Simulation summary

Crystal	Symmetry	Functional	Result
C38H22Br2N2O6Zn	P-1	r2SCAN+rVV10	atomic volume 10.5 Å³ per atom
BaMg2Au2Ga2	R-3m	r2SCAN	mean Ba Bader volume 29.6 Å3; mean Mg Bader volume 6.8 Å3; mean Au Bader volume 36.2 Å3; mean Ga Bader volume 23.5 Å3
Au3Sn	I4/mmm	r2SCAN	atomic volume 19.0 Å³ per atom
Y3Rh2Ir	P4/mmm	r2SCAN	site-resolved magnetic moment (Ir) 0.23 μ_B
Y2SiSe	I41/amd	r2SCAN	mean atoms-in-molecules (AIM) charge on Y 1.75 e; mean atoms-in-molecules (AIM) charge on Si -2.02 e; mean atoms-in-molecules (AIM) charge on Se -1.49 e
C9H21P	P-1	r2SCAN+rVV10	electric field gradient Vzz at P -12.3 ×10²¹ V/m²; EFG asymmetry (P) 0.06
HfZr3Bi4	Pmmn	r2SCAN+rVV10	electric field gradient Vzz at Hf 10.9 ×10²¹ V/m²; EFG asymmetry (Hf) 0.07; magnitude of the Hf quadrupole coupling constant 888 MHz; maximum hafnium nuclear quadrupole resonance (NQR) frequency 190 MHz
La3AlSe6	Cmc21	r2SCAN+rVV10	bulk-to-shear modulus ratio 2.48; longitudinal elastic wave velocity (vl) 3.98 km/s; shear wave velocity 2.04 km/s; average sound velocity 2.28 km/s; Debye characteristic temperature 221 K; minimum lattice contribution to the thermal conductivity 0.47 W m⁻¹ K⁻¹